We ran the study of a defect (r²SCAN, along one configuration coordinate) on Na_Y in β-yttrium trifluoride and found that its FWHM of the defect emission band at 300 K is 1.02 eV and its HR factor of the defect is 49.1. When the Gd-Hf-Rh compound GdHfRh2 (Fm-3m) is calculated with DFT (r2SCAN), the root-mean-square band velocity at EF is 6.15 10⁵ m/s, the ħω_p,a is 5.98 eV, the plasma frequency ωp along b is 5.98 eV and the plasma frequency for light polarized along c is 5.98 eV. When Sc27(CN)N26 (I4mm) is calculated with DFT (r2SCAN), the heat of formation is -2.05 eV atom⁻¹. When a (011) slab of Sc3Mn4Ge4 (scandium manganese germanide) (Immm) is calculated with DFT (r2SCAN), the vacuum work function is 3.42 eV. When InGe2Bi (I-42d) is calculated with r²SCAN+rVV10, the density is 6.41 g/cc, the ΔE vs. competing phases is 190 meV per atom, the energy of cohesion is 3.16 eV atom⁻¹ and the D(EF) is 0.10 per eV per atom. We ran DFT (r2SCAN) on a (011) slab of MnP-type platinum monogermanide and found that its CO adsorption energy (r2SCAN) is -0.682 eV. We ran a learned potential, on slabs that it relaxed and DFT didn't on RhGeTe4 (C2/m) and found that its Wulff-averaged surface energy from slabs optimized by a machine learning interatomic potential without DFT relaxation is 0.50 J/m^2, its fractional contribution of the dominant facet family to the Wulff surface area, using MLFF-relaxed rather than DFT-relaxed slabs is 40 %, its Wulff shape flatness (MLIP-relaxed slabs, no DFT relaxation) is 2.02, its elongation of the Wulff construction from slabs optimized with a machine learning interatomic potential but not with DFT is 1.08 and its ECS sphericity from MLFF-relaxed slabs without DFT relaxation is 0.84. We ran DFT (r2SCAN) on RaNb2O6 (Pbam) and found that its magnetic moment per atom is 0.00 Bohr magnetons per atom. We ran r²SCAN+rVV10 on KGeON (Pca21) and found that its density is 3.93 g/cc, its ΔE vs. competing phases is -66 meV per atom and its energy of cohesion is 4.38 eV atom⁻¹. When In2Si2O7 (C2/m) is calculated with r²SCAN (on a learned potential's structures, which DFT didn't relax again where its forces were small, with any size correction from that potential's own relaxations), the copper interstitial migration energy along the most favorable pathway is 0.628 eV. When a (100) slab of zinc orthogermanate (Pnma) is calculated with DFT (r2SCAN), the surface energy is 0.93 J/m^2. When the (311) surface of LiRhAl2 (Fm-3m) is calculated with DFT (r2SCAN), the vacuum work function is 3.85 eV.